Co substituting for Si at the (113) twin boundary in C54 TiSi2 (substituting for Si 0.4 Å from the boundary plane, one solute atom per 0.72 nm², with a the shortest axis and c the longest) was studied in DFT-r2SCAN (remark: not checked against measurements; the solute relaxes over 1 Å off that site), where its energy of the segregated solute minus that of the solute on a substitutional site in bulk TiSi₂ equals -1.82 eV.